First-principles data

Cr3MoN in Pm-3m / r2SCAN meta-GGA / bulk modulus K: 177 GPa
Pa2SrCs2O7 in I4/mmm / r2SCAN meta-GGA / bulk modulus K: 67 GPa
SnZnCaF6 in P312 / r2SCAN meta-GGA / bulk modulus K: 63 GPa
Fe4CrTi5 in P4/mmm / r2SCAN meta-GGA / bulk modulus K: 184 GPa
Ti5WC5 in C2/m / r2SCAN meta-GGA / bulk modulus K: 249 GPa
InMg2Sr6 in Fmmm / r2SCAN meta-GGA / bulk modulus K: 18 GPa
GaCu4La in F-43m / r2SCAN meta-GGA / bulk modulus K: 104 GPa
VTa2Mg2O8 in C2/c / r²SCAN+U / bulk modulus K: 155 GPa
Zn2AuAg8 in C2/m / r2SCAN meta-GGA / bulk modulus K: 109 GPa
A-site-ordered perovskite Co2LaBaO6 / r²SCAN+U / bulk modulus K: 170 GPa
CuY2Se in Cmcm / r2SCAN meta-GGA / bulk modulus K: 77 GPa
defect chalcopyrite zinc indium selenide / r²SCAN+rVV10 / bulk modulus K: 38 GPa